* SnCl$_2$·2H$_2$O (P2$_1$/c): HSE06 calculated min. direct gap 4.87 eV, calculated E$_g$ (with SOC) 4.74 eV, calculated lowest direct bandgap including spin-orbit interaction 4.83 eV
* C$_5$H$_3$Ag$_2$N$_2$O$_5$V (P$\bar{1}$): HSE06 calculated min. direct gap 2.93 eV, calculated E$_g$ (with SOC) 2.90 eV
* SiS$_2$ (I2$_1$2$_1$2$_1$): HSE06 calculated min. direct gap 3.80 eV, calculated E$_g$ (with SOC) 3.51 eV
* WCaON$_2$ (P1): r2SCAN calculated min. direct gap 1.22 eV, calculated E$_g$ (with SOC) 1.06 eV